{"formula": "α-cristobalite SiO2(101) with 4.9 Cl per nm²", "case": "aniline adsorbed, 1.63 nm² cell, gas at 10 Pa", "xc": "transition-state theory on ωB97M-V//r²SCAN+rVV10", "remark": "not checked against measurements", "common logarithm of the fraction of sites occupied by the intact molecule at equilibrium at 250 °C, disregarding reactions": -8.5}